First-principles data

r2SCAN on r2SCAN+rVV10 geometries run on bare W(110), surface W atom (bonded to 10 W, and to Cl of the adsorbate; level with the adsorbate-free surface's top heavy atom; one of 3 alike) beside intact adsorbed SiCl4, coverage 0.88 per nm² (remark: at best metastable, as a reacted form is lower) finished: Bader effective charge of tungsten in the ground state = 0.04 e, QTAIM charge of W in the presence of the core hole, including the hole's charge = -0.54 e
DFT-r2SCAN run on Ni2Al3 (space group P-3m1), W on Ni's site finished: W Bader charge = -3.62 e, W site moment, m(W) = 0 μB, V_rel = 12.8 Å³, shortest W-Al interatomic distance = 2.51 angstrom, shortest W-Ni interatomic distance = 2.67 angstrom